First-principles data

gaseous AlH3(N(CH3)3), 10 Pa in 100 Pa of N2; unimolecular rate theory on PBE0-D3(BJ) (remark: the same calculation in ωB97M-V missed its lab check on main-group rates); log10 of the upper limit to the total single-step unimolecular decomposition rate in s⁻¹ at 100 °C: -1.3; log10 of the upper limit to the total single-step unimolecular decomposition rate in s⁻¹ at 200 °C: 2.3; log10 of the upper limit to the total single-step unimolecular decomposition rate in s⁻¹ at 300 °C: 4.2; log10 of the upper limit to the total single-step unimolecular decomposition rate in s⁻¹ at 400 °C: 5.3; temperature at which the maximum estimate of the total one-step unimolecular dissociation rate reaches 0.01 s⁻¹: 85 °C